Calculated properties

Compound & Case & Theory & Remark & Result \\
\hline
Zn replacing one Sn atom in isolated 1L puckered SnSe & - & HSE06 & an unsure charge correction; such values missed their lab check & ε(+2/0) − Ev -0.21 eV; Ec − ε(+2/0) 1.81 eV; defect level ε(+2/0) with respect to the vacuum level -4.99 eV \\
Mo(110) slab with a p(2×1) array of O adatoms in threefold-coordinated hollows (½ monolayer) & N atom (in C9H17N2Zr; bonded to 2 C and Zr, and to Mo of the surface) of reacted ZrCp(NMe2)3 (split into C9H17N2Zr (on Mo and O) and C2H6N (on Mo)), coverage 0.89 per nm² & PBEsol ΔSCF on r2SCAN+rVV10 geometries & not checked against measurements; other products may be lower & N 1s BE shift (adsorbate-free surface WF added, ref. N bonded to 2 C and Zr in ZrCp(NMe2)3 gas) 0.77 eV \\
a-Si3N4 surface model with 4.3 NH2 sites and 4.3 NH sites per nm² & etch step (*N)2SiF2 + HF(g) → (*N)SiF3 + *NH (HF breaking the Si-N back bond; once the site has reacted with 1 HF), at the Si that starts bonded to F at 1.59, F at 1.61, N at 1.73 and N at 1.75 Å, whose 1.73 Å bond breaks, 1.16 nm² cell & HSE06-D3(BJ)//r2SCAN+rVV10 with a CCSD(T) cluster correction & not checked against measurements; one patch of a glass that a learned potential made; one site of one small amorphous model; the surface is metastable, as it has a lower form & pre-reaction adsorption energy (negative = favorable) -0.35 eV \\
(10-14) MnCl2 surface & top Mn atom (originally bonded to 5 Cl) carrying 2 PMe3, 1.58 nm² cell & r2SCAN+rVV10 & a state may be metastable & Mn Bader charge 1.25 e; total Bader charge of the ligands 0.35 e; Δz of the Mn atom (positive outward) 1.42 angstrom; shortest surface bond of the Mn atom 2.46 angstrom; number of surface atoms still bonded to the Mn atom 2 \\
wurtzite Al0.67Sc0.33N with La on 8.33% of the cation sites & (0001) film at -2% biaxial strain, one quasi-random Al28Sc16La4N48 cell & LDA & not checked against measurements & clamped static relative permittivity perpendicular to the c axis 11.82; static relative permittivity εr along c at constant strain 15.04 \\
the gas-phase reaction AlH2Cp → AlH2 + Cp & - & r2SCAN+rVV10//PBE0-D3(BJ) & not checked against measurements & molar enthalpy of reaction at 298 K 325.7 kJ/mol \\
single gas-phase pair of neutral Al and K atoms & lowest electronic state found, head-on collision, by centre-of-mass energy & scalar-relativistic Hartree-Fock & not checked against measurements & r_min(E = 1 eV) 2.449 angstrom; r_min(E = 3 eV) 2.060 angstrom; r_min(E = 10 eV) 1.610 angstrom; r_min(E = 30 eV) 1.274 angstrom; r_min(E = 100 eV) 0.945 angstrom; r_min(E = 300 eV) 0.645 angstrom \\
NiAs-type BiPt & r2SCAN structure & r2SCAN + SOC + Boltzmann transport with a constant mean free path & the same calculation in r2SCAN missed its lab check & ordinary RH at 295 K (H ∥ a, low-field limit, negative if electron-like) -1.03 ×10⁻¹⁰ m³/C; ordinary part of the weak-field Hall coefficient at 295 K for H//c (RH < 0 if electron-like) -1.99 ×10⁻¹⁰ m³/C; ordinary RH at 295 K (low-field limit, directional average, negative if electron-like) -1.35 ×10⁻¹⁰ m³/C \\
F on O's site in amorphous In-Ga-Zn oxide (In:Ga:Zn = 2:3:1) & at an O site originally bonded to Ga at 1.85 Å, Ga at 2.02 Å, In at 2.09 Å, Fermi level at the conduction band minimum, against ½F2 and ½O2 & r2SCAN & a learned potential made the glass; not checked against measurements; one site in one model & defect formation energy E^f[X^q] for q = +1 -1.76 eV \\
C on N's site in a stack of monoclinic ZrO2(010) between TiN(001) electrodes with 5.5 more O per nm² & in the electrode's outer plane at interface 1, at a site bonded to 5 Ti, 9.2×10¹³ per cm² & LAK & one site in one model; not checked against measurements & formation energy E_form at the metal electrode's Fermi level (chemical potentials from graphite and the N2 molecule) 2.38 eV \\
amorphous indium gallium zinc oxide with an atomic ratio of In:Ga:Zn = 3:1:1 & In atom (neighbours O at 2.08, 2.12, 2.22 and 2.33 Å; nearest metal Zn at 3.25 Å; 2.24 Å from the defect) with the most spin in its sphere at an O vacancy (charge +1; the missing O was bonded to 4 In; nearest metals In at 2.2 Å, In at 2.2 Å, In at 2.3 Å, In at 2.3 Å and Ga at 3.8 Å) & HSE06 on r2SCAN geometries & a learned potential made the glass; it may ionize in a larger cell; this form is never the stable one in HSE06 & s-projected atomic spin population (PAW sphere) 0.146 electrons; p spin population ρp inside the atom's PAW sphere 0.090 electrons; local d spin magnetization in the PAW sphere 0.004 electrons \\
4H-SiC & Ti–C complex (Ti_{Si}–C_{Si}), 4H polytype, charge 0, C1 symmetry, local vibrational mode: the highest of 5 found about its light atoms, mostly of atoms other than the defect's C, in a phonon gap & r2SCAN & its lab check passed, but had no case like this; the defect has a further local mode, which wasn't calculated & harmonic isotopic shift Δν relative to ¹²C on ¹³C labeling of the defect's C atom -1.6 cm^-1; harmonic frequency shift on substituting ¹³C for ¹²C at a neighbouring site 1.66 Å from the defect C atom -8.0 cm^-1 \\
bare copper(111) & (dimethylamino)dimethyl(3,3,3-trifluoropropyl)silane adsorbed, 0.88 nm² cell & r2SCAN+rVV10 & crowded by its periodic images & adsorption-induced dipole moment per cell, positive if its positive end points away from the surface 0.56 e Å; adsorption-induced change in work function, ΔW -1.13 eV; zero-point energy correction to the adsorption energy 0.00 eV; adsorption entropy from harmonic vibrational frequencies at 250 °C and 1 bar -216 J/(mol K) \\
CHNH2* dissociation into NH2* and CH* on the Al-terminated θ-CuAl2(001) surface & - & harmonic transition-state theory on rev-vdW-DF2 & this method missed its lab check on barriers & lg(k_fwd/s⁻¹) at 200 °C 3.6; lg(k_fwd/s⁻¹) at 300 °C 5.4; lg(k_fwd/s⁻¹) at 400 °C 6.7; log10 of the backward rate constant in site⁻¹ s⁻¹ at 300 °C and unit coverages -2.9 \\
gaseous GeH2(OH)⁺ & singlet, cation of: dihydrido(hydroxo)germanium & ωB97X-D3(BJ) & - & distance between the central Ge atom and a coordinating H atom 1.511 angstrom; r(Ge-O) 1.696 angstrom; angle subtended at Ge by two H atoms 129 degrees; narrowest H–Ge–O angle 112 degrees; ∠(H–Ge–O)_max 119 degrees \\
MoSi2 deposition via MoO2Cl2(g) + 2 SiCl4(g) + 7 H2(g) → MoSi2(s) + 10 HCl(g) + 2 H2O(g) & - & CCSD(T) with measured sublimation enthalpies and rev-vdW-DF2's formation energy of the solid & - & ΔH_rxn(298 K) 3.59 eV \\